DFT results

ωB97M-V//ωB97X-D3(BJ) gives gaseous GeCl2(thf) (name: dichloro(tetrahydrofuran)germanium) a Ge 4p share of the extra electron's orbital in the fragmented anion of 85 %, a Cl 3p share of the extra electron's orbital in the fragmented anion of 12 % and a root-mean-square radius of the extra electron's orbital in the fragmented anion of 1.9 Å. optB86b-vdW on r2SCAN geometries gives Ni_N in cubic HfN (hafnium nitride) (Fm-3m, No. 225) (remark: not checked against measurements) a solution energy (against bulk Ni and N2) of 4.87 eV. PBE0-D3(BJ) gives the gas-phase reaction SiF(OH)3 → SiF(OH)2 + OH (remark: not checked against measurements) a bond dissociation enthalpy at 298 K of 550.4 kJ/mol and a reaction entropy at 298 K and 1 bar of 164 J/(mol K). PBE0-D3(BJ)//ωB97X-D3(BJ) gives the gas-phase dissociation SnCl3(dmae) → SnCl3 + dmae (dmae: 2-dimethylaminoethoxo) (remark: not checked against measurements) a bond dissociation energy at 0 K of 3.43 eV. rev-vdW-DF2//r2SCAN+rVV10 gives the reaction O-H* + MoF6 → O-MoF5* + HF at a full inhibitor layer of butylphosphonic acid (bound by BuPO3H2 + OH* → PC4H10O3* + H2O; 5.4 per nm²) on amorphous Al2O3 film surface with an areal OH density of 7.2/nm² (1.11 nm² cell) (remark: not checked against measurements; from a constrained structure, not a true saddle; one patch of a glass that a learned potential made; the reference layer relaxed to a lower form; the slab has a lower form) a transition-state energy (relative to the separated reactants) of 5.12 eV, an activation barrier (from the adsorbed state) of 5.42 eV and a shift of the transition-state energy by the inhibitor (inhibited less uninhibited surface, each at its best site) of 5.97 eV. DD-PBE0 on HSE06 geometries predicts that Pt_Si in β-Si3N4 (charge -3, spin 1/2, about C1 symmetry, nucleus: Pt with 4 N at 2.00 to 2.28 Å and 1 Si at 2.30 Å, part of the defect and with the most spin) has a net spin on the atom (in its Voronoi cell) of 0.603 electrons. DD-r2SCAN predicts that Va_O–H_i in monoclinic HfO2 (P21/c, No. 14) (in its lowest form at each charge) (remark: not checked against measurements) has a lowest principal value of the elastic dipole (positive if it expands the crystal) (charge -1, Fermi level at the valence band top) of -4.9 eV, a middle principal value of the elastic dipole (positive if it expands the crystal) (charge -1, Fermi level at the valence band top) of -1.6 eV and a highest principal value of the elastic dipole (positive if it expands the crystal) (charge -1, Fermi level at the valence band top) of 8.4 eV. PBEsol + Landauer transport predicts that Si substituting for Co at the Σ11 (113)[1-10] symmetric tilt grain boundary in fluorite CoSi2 (1.07 solute atoms per nm²) (remark: the same calculation in r2SCAN missed its lab check on pure metals' clean boundaries; the solute hardly binds there; the solute's site lies off the boundary plane; may not be converged) has a specific resistance added to the clean boundary's of 0.050 fΩ m², a specific resistance of 1.92 fΩ m², a mean electron reflection probability of 60.9 % and a Landauer conductance per area of 0.3169 ×10¹⁵ S/m². ωB97M-V//ωB97X-D3(BJ) predicts that the gas-phase dissociation AsCl2(SH)⁺ → AsCl(SH)⁺ + Cl (remark: not checked against measurements) has a dissociation energy at 0 K of 1.38 eV. PBEsol ΔSCF on r2SCAN+rVV10 geometries gives a C atom (in C4H10Al; bonded to 2 H, C and Al; C-C 1.53 Å, C-Al 1.97 Å) of reacted AlEt3 (split into C4H10Al (on O) and C2H5 (on Ga)) on clean a-InGaZnO4 slab (coverage 0.86 per nm²) (remark: its lab check passed, but had no case like this; one small patch, and a learned potential made the glass; other products may be lower) a core-level C 1s binding energy (from the vacuum level of the adsorbate-free surface, calibrated to one measured line) of 288.77 eV. ωB97M-V/SMD//B3LYP-D4 with no outer waters gives [CrCl2(H2O)3](aq) (square pyramidal, quintet) a Wiberg bond order from Cr to Cl of 0.42, a lowest Wiberg bond order from Cr to water of 0.11 and a highest Wiberg bond order from Cr to water of 0.26. CCSD(T)//PBE0-D3(BJ) gives the gas-phase reaction Hf(NMe2)3(dmae) → Hf(NMe2)3 + dmae (dmae: 2-dimethylaminoethoxo) (remark: not checked against measurements) a bond dissociation enthalpy at 298 K of 558.5 kJ/mol. ωB97M-V//r2SCAN+rVV10 predicts that MeSO3H adsorbed on 4H-SiC(0001), with one OH on each top Si atom (coverage 1.02 per nm², intact) (remark: not checked against measurements; an idealized termination) has an adsorption energy (negative if bound) of -0.79 eV. harmonic transition-state theory on rev-vdW-DF2 predicts that SiHBr3* → SiBr3* + H* on the Si-terminated NbSi2(10-12) surface (remark: this method missed its lab check on barriers; no saddle was found on the path) has a log10 of the forward rate constant in s⁻¹ (200 °C) of 13.0, a log10 of the forward rate constant in s⁻¹ (300 °C) of 13.1, a log10 of the forward rate constant in s⁻¹ (400 °C) of 13.1, a log10 of the backward rate constant in s⁻¹ (300 °C, per site at unit coverages) of 2.9 and a log10 of the reaction probability per collision from the gas (300 °C) of -0.2. rev-vdW-DF2 gives an adlayer of NiCp on Al/Ni-terminated NiAl(110) (1.64 nm² cell) (remark: not checked against measurements) a mean formation energy per adsorbate (0.6 per nm², against Ni(s), CH4(g) and H2(g)) of 4.98 eV, a mean formation energy per adsorbate (1.2 per nm², against Ni(s), CH4(g) and H2(g)) of 5.00 eV, a mean formation energy per adsorbate (1.8 per nm², against Ni(s), CH4(g) and H2(g)) of 5.02 eV, a mean formation energy per adsorbate (2.4 per nm², against Ni(s), CH4(g) and H2(g)) of 5.02 eV, a mean formation energy per adsorbate (3.0 per nm², against Ni(s), CH4(g) and H2(g)) of 5.15 eV and a mean formation energy per adsorbate (3.7 per nm², against Ni(s), CH4(g) and H2(g)) of 5.34 eV. HSE06 gives C_Si–Pt_Si in diamond cubic Si (Fd-3m, No. 227) (charge -1, spin 1/2, about Cs symmetry, nucleus: Pt with 1 C at 2.19 Å and 3 Si at 2.34 to 2.40 Å, part of the defect and with the most spin) a net spin on the atom (in its Voronoi cell) of 0.253 electrons, a net p spin on the atom (in its PAW sphere) of 0.022 electrons and a net d spin on the atom (in its PAW sphere) of 0.113 electrons.